Σ5(310) boundary in molybdenum with B occupying interstice 1 and C occupying interstice 3; PET-MAD (a learned potential); E_seg per defect: -2.04 eV; grain boundary energy per unit area: -2.51 J m⁻²; excess volume per unit area: 0.718 Å
a-Ti0.50(Si,Ge)0.50/Si0.5Ge0.5 contact sample #10 with Si-site S (plane 1, site #1, neighbors 2 × Ti, 2 × Ge, 1 × Si); HSE06+SOC; segregation energy relative to the bulk: -2.98 eV; electron Schottky barrier shift Δφ_Bn: -0.0346 eV
S for Ge in the film (site 7, with 4 Ti and 1 Ge as neighbours) at a contact of amorphous Ti0.50Ge0.50 on Ge, sample 2; a tunnelling model on r2SCAN (VASP, relaxed); log₁₀[ρ_c/(Ω cm²)]: -9.32
Cu Σ7(111) twist GB with one vacancy at the loose site and one at the tight site; PET-MAD (a learned potential, grain ang: 18, relaxed ang: 14); E_seg per defect: -0.356 eV; grain boundary energy per unit area: 1.06 J m⁻²; excess volume per unit area: 0.458 Å
wide sample 4 of the contact of amorphous Ti0.50Si0.50 on silicon with Si replaced by In at plane 1, site 1 (4 Si neighbours); a tunnelling model on HSE06 (VASP, unrelaxed); log₁₀[ρ_c/(Ω cm²)]: -8.14
AlF insertion into H3Si-SnH3; CCSD(T) (PySCF, basis: jun-cc-pV(T+d)Z); insertion barrier height: 108.48 kJ/mol; ΔE_rxn: -61.64 kJ/mol
a Σ9(221) grain boundary in Cu with S for its tight atom; LDA (Quantum ESPRESSO, on a learned potential's structure); E_seg per defect: -0.531 eV
2-fold supercell of the (21-30) grain boundary in ruthenium containing a monovacancy at the compressed site; PET-MAD (a learned potential); E_seg per defect: -1.24 eV; grain boundary energy per unit area: 1.77 J m⁻²; excess volume per unit area: 0.282 Å
Si³⁺–Si³⁺–O jump of O in SiO2/Si(001) interface model B (entry 1, 2.26 Å Si–Si bond, 123° Si–O–Si angle); PET-MAD (a learned potential); reaction energy of the hop: 6.09 eV; energy barrier for the hop: 6.09 eV
Si migration along C–O–Si⁴⁺ at the Si(001)/SiO2 interface (C substituting for Si²⁺, model A, crossing 3, ∠Si–O–Si = 126°); PET-MAD (a learned potential); formation energy with the atom's chemical potential taken in crystalline Si: 0.804 eV; reaction energy of the hop: 1.28 eV
Ru (10-15) GB + O interstitial (site #1); LDA (Quantum ESPRESSO, on a learned potential's structure); E_seg per defect: -2.28 eV; grain boundary energy per unit area: 0.986 J m⁻²
a Σ13(510) grain boundary in Cu with C in hole 1 and C for its roomy atom and its tight atom taken out; PET-MAD (a learned potential); E_seg per defect: -0.869 eV; excess volume per unit area: 0.791 Å